DFT results

- PdAuSn4Sb4 (C222), +2.4% uniaxial strain along [010]: PBEsol (remark: doubtful) density of states within about 0.2 eV of the Fermi level 0.511 states/eV per atom, energy relative to the unstrained cell 3.211 meV/atom
- MgZrS3 (magnesium zirconium sulfide) (P1, No. 1): r2SCAN density 3.204 g/cm³, mean distance to the nearest neighbour 2.481 Å, lattice constant a 3.690 Å, lattice constant b 6.312 Å, lattice constant c 9.603 Å, mean distance from the Zr site to its 6 nearest neighbours 2.586 Å
- InOCl, sheet: PBE ionization energy 7.43 eV
- HfZrTi2O8 (C222), +3% uniaxial strain along [010], other dimensions held: r2SCAN (remark: doubtful) mean electron effective mass 0.91 m_e